Calculated properties

Compound & Symmetry & Case & Theory & Remark & Result & expt. \\
\hline
PtPd$_2$Ni & Pmm2, #25 & - & PBE & - & mean density of states in a window of roughly ±0.2 eV centred on E$_F$ 1.570 states/eV per atom; Fermi-surface average of v$_F$ 2.521 10⁵ m/s; spin polarisation near the Fermi level -45.19 %; maximum site-projected spin moment 0.866 μ_B & - \\
ordered Zr$_{0.5}$Ti$_{0.5}$O$_2$ & C2, #5 & - & PBEsol & - & hole effective mass (harmonic mean over directions) 1.337 mₑ & - \\
La$_3$Sc$_3$Tl$_2$C$_2$ & P$\bar{4}$m2, #115 & +1.5% isotropic strain within the (001) plane & PBEsol & - & strain energy 4.169 meV per atom; mean in-plane stress σ$_∥$ (positive = tensile) 1.988 GPa & - \\
CrAl3O6 & R3 & - & PBE & doubtful: it includes the strain energy of another functional's geometry & E$_{form}$ -2.75 eV/atom & - \\
olivine lithium manganese phosphate & - & -1.2% isotropic strain within the (001) plane & PBE & - & hole effective mass (harmonic mean over directions) 2.729 mₑ; maximum site-projected spin moment 4.522 μ_B; strain energy 2.167 meV per atom; mean in-plane stress σ$_∥$ (positive = tensile) -2.275 GPa & unstrained LiMnPO4 (olivine, Pnma): ordered moment 5.2 μB (for Mn, neutron diffraction) \\
zinc-blende SnC & F-43m & - & PBE & - & calculated bandgap energy 0.64 eV & - \\
ordered Hg$_{0.5}$Zn$_{0.5}$Se & R3m, #160 & -2% isotropic strain within the (0001) plane & PBEsol & - & a-axis lattice constant 4.066 angstrom; unit-cell parameter c 20.87 angstrom; crystal density 7.067 g cm⁻³; average nearest-neighbor distance ⟨d$_{NN}$⟩ 2.481 angstrom; distance from zinc to the closest atom in its first coordination shell 2.423 angstrom; longest center-to-vertex distance in the Zn coordination polyhedron 2.468 angstrom & - \\
Al4P2AsSb & Pmm2 & +2% uniaxial strain along [010] & r2SCAN & - & V/N 23.3 Å³/atom & - \\
Sr₂FeSnO₆ (strontium iron tin oxide) & P4/mmm & - & LDA & doubtful: it includes the strain energy of another functional's geometry & E$_{form}$ -2.57 eV/atom & - \\
Ni$_2$BiSb & P$\bar{6}$m2, #187 & - & SevenNet-0 (machine-learned potential) & - & E$_{form}$ -0.15 eV/atom & - \\
LiPdGa2 & Fm-3m & - & PBE & - & E$_{form}$ -0.53 eV/atom & - \\
Co2Pt3Al5 & Cmmm & - & PBEsol & - & E$_{form}$ -0.78 eV/atom & - \\